Calculated properties

BiGaCS (space group #160), isolated sheet, 1 layer by PBE+D3(BJ) → average nearest-neighbor distance 2.140 Å, out-of-plane distance between the outermost atoms 4.072 Å, unit-cell parameter a 3.591 Å
(10$\bar{1}$1)-oriented trigonal Te surface, 14.8 Å film by DFT (LDA) → average nearest-neighbor distance 2.890 Å, distance between the top and bottom atomic planes of the slab 12.97 Å, shortest interatomic distance 2.741 Å
HfPtS2Se2 (space group Pm), sheet, 2 layers by r2SCAN+D3(BJ) → average nearest-neighbor distance 2.471 Å, out-of-plane distance between the outermost atoms 9.192 Å, mean interlayer d-spacing 5.998 Å
(001)-oriented PdSn$_{4}$ surface (space group #68), 9.6 Å film by DFT-PBEsol → average nearest-neighbor distance 2.691 Å, shortest interatomic distance 2.658 Å
Sn$_{4}$Se$_{5}$S$_{3}$ (space group #8), isolated sheet, 3 layers by r2SCAN+D3(BJ) → average nearest-neighbor distance 2.634 Å, out-of-plane distance between the outermost atoms 15.50 Å, mean interlayer d-spacing 6.156 Å
TaSnSe$_{4}$ (space group #10), isolated sheet, 2 layers by rev-vdW-DF2 → average nearest-neighbor distance 2.610 Å, out-of-plane distance between the outermost atoms 9.206 Å, mean interlayer d-spacing 6.034 Å
(11$\bar{2}$0)-oriented AuNiSb$_{2}$ surface (space group #164), 6.3 Å film by DFT-PBE → average nearest-neighbor distance 2.619 Å, distance between the top and bottom atomic planes of the slab 4.245 Å, shortest interatomic distance 2.538 Å
Nb2C, (10-10) film, about 8 Å thick, with Ta for the outermost Nb by DFT-PBEsol → average nearest-neighbor distance 2.135 Å, out-of-plane distance between the outermost atoms 6.654 Å, separation between a replacement atom and the closest atom in the rest of the thin film 2.087 Å
(001)-oriented Ni$_{3}$Sn$_{2}$Sb$_{2}$ surface (space group #12), 10.4 Å film by DFT-PBE → average nearest-neighbor distance 2.557 Å, distance between the top and bottom atomic planes of the slab 8.484 Å, shortest interatomic distance 2.457 Å
(010)-oriented Cd$_{3}$SSe$_{2}$ surface (space group #44), 12.7 Å film by DFT-PBEsol → average nearest-neighbor distance 2.544 Å, distance between the top and bottom atomic planes of the slab 11.02 Å, shortest interatomic distance 2.483 Å
(111)-oriented fcc Sn surface, 13.7 Å film by DFT-PBEsol → average nearest-neighbor distance 3.223 Å, distance between the top and bottom atomic planes of the slab 10.60 Å, shortest interatomic distance 3.193 Å
(001)-oriented rock-salt SnP surface, 11.2 Å film by DFT-PBE → average nearest-neighbor distance 2.712 Å, distance between the top and bottom atomic planes of the slab 8.674 Å, shortest interatomic distance 2.670 Å